First-principles data

Nb2VSe4 [C2/m], (40-1) surface, ending in Se over Se, V and Nb by r2SCAN meta-GGA -> work function φ 5.28 eV
tetragonal Mn2RuSn [I-4m2, no. 119], (001) surface plane, MnSn-terminated, with MnRu beneath by r2SCAN meta-GGA -> work function φ 4.40 eV
cubic Zr3Al2O [P4_132, no. 213], (110) surface plane, terminated by half a layer of Zr2O2, with Zr beneath by r2SCAN meta-GGA -> work function φ 3.31 eV
half-Heusler TiFeSb, (100) surface plane, Fe-terminated, with TiSb beneath by r2SCAN meta-GGA -> work function φ 3.14 eV
cubic Ni2Zn3Ge [Fd-3m, no. 227], (111) surface plane, terminated by 3 Zn, with 3 Ni beneath by r2SCAN meta-GGA -> work function φ 4.52 eV
tetragonal V3CrMn4 [P4/mmm, no. 123], (001) surface plane, Cr-terminated, with Mn beneath by r2SCAN meta-GGA -> work function φ 3.67 eV
rock-salt hafnium(III) nitride, (111) surface plane, Hf-terminated, with N beneath by r2SCAN meta-GGA -> work function φ 4.60 eV; vs experiment: HfN (Fm-3m): work function = 3.7 eV
orthorhombic ScMgPt2Ga4 [Amm2, no. 38], (100) surface plane, terminated by half a layer of MgPt, with Ga beneath by r2SCAN meta-GGA -> work function φ 4.15 eV
tetragonal copper selenophosphate [I-42m, no. 121], (110) surface plane, Se-terminated, with 2 Cu beneath by r2SCAN meta-GGA -> work function φ 5.55 eV
monoclinic PdAuSe4 [P2/m, no. 10], (100) surface plane, Se-terminated, with Se and PdAu beneath by r2SCAN meta-GGA -> work function φ 5.57 eV
swedenborgite NaBe4SbO7, (0001) surface plane, Be-terminated, with NaO3 beneath by r2SCAN meta-GGA -> work function φ 6.18 eV
MgIn2Sn [P4mm], (001) surface, ending in Sn over Mg by r2SCAN meta-GGA -> work function φ 4.41 eV
tetragonal TaNbMn2 [P4/mmm, no. 123], (100) surface plane, terminated by 2 Mn, with TaNb beneath by r2SCAN meta-GGA -> work function φ 3.83 eV
Ti2GaC MAX phase [P6_3/mmc, no. 194], (10-11) surface plane, Ga-terminated, with Ti beneath by r2SCAN meta-GGA -> work function φ 3.99 eV
CuGe2As3 [Imm2], (010) surface, ending in GeAs over CuAs by r2SCAN meta-GGA -> work function φ 4.71 eV
UCo [I213], (211) surface, ending in U over Co (out of UCo) and UCo by r2SCAN meta-GGA -> work function φ 3.28 eV
cubic Ba2CaOsO6 [Fm-3m, no. 225], (100) surface plane, terminated by half a layer of O, with 2 Ba beneath by r2SCAN meta-GGA -> work function φ 1.85 eV
Ca2NiRhSn4 [Amm2], (001) surface, ending in Ca over 2 Sn and Rh by r2SCAN meta-GGA -> work function φ 2.84 eV
zirconium tin carbide MAX phase [P6_3/mmc, no. 194], (0001) surface plane, Zr-terminated, with C beneath by r2SCAN meta-GGA -> work function φ 4.48 eV
cubic Zr3TiO [Pm-3m, no. 221], (111) surface plane, O-terminated, with Zr3Ti beneath by r2SCAN meta-GGA -> work function φ 4.10 eV
La3HfBi5 [P63/mcm], (10-10) surface, ending in La over Bi by r2SCAN+rVV10 -> work function φ 3.36 eV
triclinic Ba9Nb10O30 [P-1, no. 2], (100) surface plane, terminated by half a layer of O, with BaNb2O2 beneath by r2SCAN meta-GGA -> work function φ 3.53 eV
orthorhombic AgInSbS4 [Imma, no. 74], (011) surface plane, In-terminated, with Ag beneath by r2SCAN meta-GGA -> work function φ 4.80 eV
tetragonal Ta3Mo3N4 [P4mm, no. 99], (100) surface plane, TaMo2N2-terminated, with Ta2MoN2 beneath by r2SCAN meta-GGA -> work function φ 3.93 eV